Computed values

Within rev-vdW-DF2, the band of the rock of CH3 bonded to O (mixed with the O-C stretch of CH3 bonded to O; 5 modes per cell) at the reacting site after the step O-H* + O-Hf(OMe)3* → (O)2Hf(OMe)2* + MeOH (earlier: Hf(OMe)4 monomer binds at O-H and loses OMe as MeOH) on OH-terminated amorphous SiO2 (4.1 OH nm⁻²) (cell covering 1.5 square nanometres) (remark: not checked against measurements; one small patch, and a learned potential made the glass; the product may have lower forms) is found to have an absolute IR intensity A per cell (E-field perpendicular to the surface) of 43 km/mol.